Simulation summary

MnGaGe (P4/nmm); DFT (PBEsol); largest spin polarisation along any direction of a current that phonons alone scatter 0.00 %; size of the mean spin polarisation of a current that phonons alone scatter 0.00 %; phonon-limited resistivity at 300 K along the best direction 68.35 μΩ cm
hexagonal Sc2Fe3Si (P6_3/mmc); DFT (PBEsol); largest spin polarisation along any direction of a current that phonons alone scatter 0.00 %; size of the mean spin polarisation of a current that phonons alone scatter 0.00 %; phonon-limited resistivity at 300 K along the best direction 61.73 μΩ cm